Q: What does r2SCAN give for the metal with the most spin at an O vacancy (charge +1) in amorphous indium gallium oxide with an atomic In:Ga ratio of 1:1 (remark: not checked against measurements; a learned potential made the glass; this method's Ga and In couplings were 30 to 70% too small in two measured radicals; the isotropic part lacks core polarization; such forms are almost never the stable ones; some sites may ionize in a larger cell; some sites aren't minima in HSE06)?
A: The isotropic ⁶⁹Ga hyperfine coupling (mean over 14 sites where that is Ga) is 1725 MHz, the isotropic ⁶⁹Ga hyperfine coupling (lowest of 14 sites where that is Ga) is 728 MHz, the isotropic ⁶⁹Ga hyperfine coupling (highest of 14 sites where that is Ga) is 3431 MHz, the scatter (1σ) of the isotropic ⁶⁹Ga hyperfine coupling (over 14 sites where that is Ga) is 764 MHz, the isotropic ⁶⁹Ga hyperfine coupling (mean over the 11 sites where it's bonded to 3 O) is 1827 MHz and the isotropic ⁶⁹Ga hyperfine coupling (mean over the 3 sites where it's bonded to 4 O) is 1353 MHz.

Task: estimate the rev-vdW-DF2 result for cyclo-CH$_{2}$CH$_{2}$CH$_{2}$CH$_{2}$CH_ads at the Ir(111) surface.
Answer: shortest bond from adsorbate C to surface Ir 2.16 Å and longest C-C bond length within the adsorbate 1.54 Å

Task: estimate the rev-vdW-DF2//r²SCAN+rVV10 result for the removal of one surface atom as H2O(g) on free-OH-terminated a-SiO$_{2}$ with 2.8 HF/nm² adsorbed (rearranged structure) (surface unit cell of 1.45 nm²) (remark: not checked against measurements; a rebuilt layer, which a real surface needn't reach; an upper bound; one patch of a glass that a learned potential made).
Answer: removal energy (at the easiest site found, with any ligands taken from the surface) 0.52 eV

Q: What does r²SCAN+rVV10 with HSE06 band edges give for boron at an interstitial site ($\mathrm{B_{i}}$) in rhombohedral Sb$_{2}$Te$_{3}$ (R$\bar{3}$m) (remark: a lower state may be missing; a charge may not be stable; a further charge may be stable; this method missed its lab check)?
A: The lowest stable charge is -1 e.